Computed values

Task: estimate the DD-r2SCAN result for the lithium–fluorine complex (Li_Zn–F_O) in zinc oxide ZnO (lowest formation energy configuration for each q) (remark: not checked against measurements).
Answer: relaxation volume (charge 0) 0.1 Å³, slope of the formation energy with tensile biaxial strain in the (001) plane (charge 0) -11 meV/%, slope of the formation energy with tensile strain under uniaxial stress along [100] (charge 0, minimum over orientations) -5 meV/% and slope of the formation energy with tensile strain under uniaxial stress along [100] (charge 0, maximum over orientations) 2 meV/%

Q: What does r²SCAN give for a substitutional nickel impurity at the ruthenium site (Ni_Ru) in B2 RuAl (No. 221) (remark: not checked against measurements)?
A: The relaxation volume is -2.7 Å³, the slope of the formation energy with tensile biaxial strain in the (001) plane is 40 meV/% and the slope of the formation energy with tensile strain under uniaxial stress along [100] is 14 meV/%.

Task: estimate the r²SCAN result for molybdenum at a substitutional site (Mo_Ir) in Ir (remark: the same calculation in PBEsol missed its lab check).
Answer: relaxation volume 1.0 Å³, slope of the formation energy with tensile biaxial strain in the (111) plane -34 meV/% and slope of the formation energy with tensile strain under uniaxial stress along [100] -10 meV/%

Task: estimate the r²SCAN result for a substitutional phosphorus impurity at the oxygen site (P_O) in baddeleyite-type HfO2 (lowest formation energy configuration for each q) (remark: not checked against measurements).
Answer: relaxation volume (charge -1, Fermi level at the valence band top) 5.0 Å³, relaxation volume (charge -1, Fermi level at the conduction band bottom) 4.1 Å³, slope of the formation energy with tensile biaxial strain in the (001) plane (charge -1, Fermi level at the valence band top) -356 meV/% and slope of the formation energy with tensile strain under uniaxial stress along [100] (charge -1, Fermi level at the valence band top) -47 meV/%

Task: estimate the r²SCAN result for the vacancy–phosphorus complex (V_C–P_Si) in 3C-SiC (No. 216) (lowest formation energy configuration for each q) (remark: not checked against measurements).
Answer: relaxation volume (charge +2, Fermi level at the valence band top) -1.1 Å³, relaxation volume (charge +2, Fermi level at the conduction band bottom) -2.0 Å³, slope of the formation energy with tensile biaxial strain in the (001) plane (charge +2, Fermi level at the valence band top) 22 meV/%, slope of the formation energy with tensile strain under uniaxial stress along [110] (charge +2, Fermi level at the valence band top, minimum over orientations) -33 meV/% and slope of the formation energy with tensile strain under uniaxial stress along [110] (charge +2, Fermi level at the valence band top, maximum over orientations) 56 meV/%

Q: What does HSE give for an oxygen divacancy (V_O–V_O) in rhombohedral perovskite LaAlO3 (lowest formation energy configuration for each q) (remark: rough, as the host's stress is far from linear; not checked against measurements)?
A: The relaxation volume (charge +1, Fermi level at the valence band top) is -1.2 Å³ and the relaxation volume (charge +1, Fermi level at the conduction band bottom) is -2.6 Å³.

Q: What does r²SCAN give for F on O's site next to interstitial H in alpha-quartz GeO2 (P3121) (in its lowest form at each charge) (remark: not checked against measurements)?
A: The relaxation volume (charge 0) is 13.7 Å³, the slope of the formation energy with tensile biaxial strain in the (001) plane (charge 0) is -33 meV/%, the slope of the formation energy with tensile strain under uniaxial stress along [100] (charge 0, minimum over orientations) is -22 meV/% and the slope of the formation energy with tensile strain under uniaxial stress along [100] (charge 0, maximum over orientations) is -1 meV/%.

Task: estimate the DD-r2SCAN result for a substitutional selenium impurity at the oxygen site (Se_O) in low quartz (SiO2) (lowest formation energy configuration for each q) (remark: not checked against measurements).
Answer: relaxation volume (charge 0) 31.6 Å³, slope of the formation energy with tensile biaxial strain in the (001) plane (charge 0) -135 meV/%, slope of the formation energy with tensile strain under uniaxial stress along [100] (charge 0, minimum over orientations) -93 meV/% and slope of the formation energy with tensile strain under uniaxial stress along [100] (charge 0, maximum over orientations) -40 meV/%